DFT results

We ran RPBE ΔSCF on r²SCAN+rVV10 geometries on a surface Ti atom (bonded to 5 N, and to S of the adsorbate; 0.1 Å below the adsorbate-free surface's top heavy atom) beside intact adsorbed H2S on bare TiN(100) (coverage 0.86 per nm²) (remark: its lab check passed, but had no case like this; its calibration, in a metal, may not carry over) and found that its core-level Ti 2p3/2 binding energy (from the Fermi level, calibrated to one measured line) is 454.80 eV.